formula & space group & system & method & result \\
\hline
NaZnAs & P4/nmm & - & DFT (PBEsol) & cell volume per atom 20 Å3/atom \\
GeSi2C2Sn & Imm2 & (100) surface, 6.2 Å film & DFT (PBEsol) & average nearest-neighbor distance 1.994 Å; film thickness (nucleus to nucleus) 5.124 Å; shortest interatomic contact 1.775 Å \\
SnSiO4 & C2 & - & DFT (PBE) & average electron effective mass 0.68 m0 \\
SnPbSi2O8 & Pm & - & DFT (r2SCAN) & hole effective mass m$_{h}$* harmonically averaged over directions 2.060 m0 \\